First-principles data

## HfZr3Nb, (010) film, about 14 Å thick (on the ordered crystal's own axes)
DFT (PBEsol) results
mean density of states in a window of roughly ±0.2 eV centred on EF: 1.353 states/eV per atom